First-principles data

We ran PBE+D2 on monoclinic Ge3SnSi2N8 [Pm] (remark: doubtful: it includes the strain energy of another functional's geometry) and found that its energy of mixing from Ge3Si3N8 and Ge3Sn3N8 in the Pm structure is 32.04 meV/atom.

We ran PBE+D2 on monoclinic Ge3Sn2SiN8 [Pm] (remark: doubtful: it includes the strain energy of another functional's geometry) and found that its energy of mixing from Ge3Si3N8 and Ge3Sn3N8 in the Pm structure is 14.82 meV/atom.